First-principles data

crystal	case	functional	remark	mean static electronic polarisability [Å^3]
gaseous Ga(SiCl3)Cl2	name: dichloro(trichlorosilyl)gallium	ωB97M-V without VV10//ωB97X-D3(BJ)	not checked against measurements	18.3
gaseous TaCl	name: tantalum monochloride	ωB97M-V without VV10//ωB97X-D3(BJ)	not checked against measurements; a ground state's spin is unsure	13.2
gaseous TeH(SiH3)	name: hydrido(silyl)tellurium	ωB97M-V without VV10//ωB97X-D3(BJ)	not checked against measurements	10.7
gaseous NiCl2(cod)	name: dichloro(1,5-cyclooctadiene)nickel	ωB97M-V without VV10//ωB97X-D3(BJ)	not checked against measurements	21.4
gaseous Si(OEt)3	name: triethoxosilicon	ωB97M-V without VV10//ωB97X-D3(BJ)	not checked against measurements	17.6
gaseous Bi(SH)3	name: tris(sulfanyl)bismuth	ωB97M-V without VV10//ωB97X-D3(BJ)	not checked against measurements	17.3
gaseous Zr(OtBu)2	name: bis(tert-butoxo)zirconium	ωB97M-V without VV10//ωB97X-D3(BJ)	not checked against measurements; spin-contaminated	29.1
gaseous MgH(tBu)	name: (tert-butyl)hydridomagnesium	ωB97M-V without VV10//ωB97X-D3(BJ)	not checked against measurements	12.6
gaseous Hf(NEt2)2	name: bis(diethylamido)hafnium	ωB97M-V without VV10//ωB97X-D3(BJ)	not checked against measurements	29.4
gaseous GaF3(C2H4)	name: (ethylene)trifluorogallium	ωB97M-V without VV10//ωB97X-D3(BJ)	not checked against measurements	7.54
gaseous IrO2	name: iridium dioxide	ωB97M-V without VV10//ωB97X-D3(BJ)	not checked against measurements	6.06
gaseous GaF3(OMe2)	name: (dimethyl ether)trifluorogallium	ωB97M-V without VV10//ωB97X-D3(BJ)	not checked against measurements	8.28
gaseous AsH2(tBu)	name: (tert-butyl)arsine	ωB97M-V without VV10//ωB97X-D3(BJ)	not checked against measurements	12.7
gaseous n-C3F7I	name: heptafluoro-1-iodopropane	ωB97M-V without VV10//ωB97X-D3(BJ)	not checked against measurements	11.6
gaseous AlMe(OMe)	name: methoxo(methyl)aluminium	ωB97M-V without VV10//ωB97X-D3(BJ)	not checked against measurements	10.6
gaseous C3F3	name: trifluoropropargyl radical	ωB97M-V without VV10//ωB97X-D3(BJ)	not checked against measurements	6.39